Simulation summary

Formula & Symmetry & Theory & Remark & Mixing energy relative to HfNiBi and HfNiSb in the Pmma structure [meV/atom] \\
\hline
Hf$_2$Ni$_2$BiSb & C2/m, #12 & N12 & doubtful: it includes the strain energy of another functional's geometry & -2.485 \\